Simulation summary

Q: What does DD-PBE0 give for Si self-diffusion along the Σ9 (114)[1-10] symmetric tilt grain boundary in diamond-cubic Si (charge 0) (remark: not checked against measurements)?
A: The migration barrier of the Si vacancy (along [1-10]) is 1.26 eV, the migration barrier of the Si vacancy (along [22-1]) is 1.81 eV, the migration barrier of the Si self-interstitial (along [1-10]) is 0.37 eV and the migration barrier of the Si self-interstitial (along [22-1]) is 0.98 eV.